intermetallic CaZrBi<sub>2</sub> [R-3m, #166] was studied in r²SCAN+rVV10, where its bare plasma frequency ω<sub>pl</sub> equals 2.57 eV, its √⟨v_F²⟩ equals 5.96 ×10⁵ m/s, its electrical resistivity times electron MFP equals 45.8 ×10⁻¹⁶ Ω m², its min. plasma freq. equals 2.05 eV, its Drude plasma energy (maximum over directions) equals 2.79 eV and its electrical resistivity times electron mean free path (ρ·λ) for transport along the best axis equals 39.3 ×10⁻¹⁶ Ω m².